In3GaSe4 (space group Pmm2), Sn substituting for Ga, 1 in 4; rev-vdW-DF2 (remark: doubtful); ΔE_sub 0.92 eV
HgCd₃SeTe₃ (space group P3m1), antimony replacing tellurium (next to 4 Cd), 1 of 12 replaced; r2SCAN meta-GGA; ΔE_sub 1.67 eV